Task: estimate the LAK on r2SCAN geometries result for an O atom (bonded to 3 Ga at 1.87 to 1.96 Å) in amorphous InGaZnO4 of low density (4.75 g/cm³) (defect-free, quenched sample 7) (remark: such values missed their lab check; a learned potential made the glass).
Answer: quadrupole coupling C_Q of ¹⁷O 4.87 MHz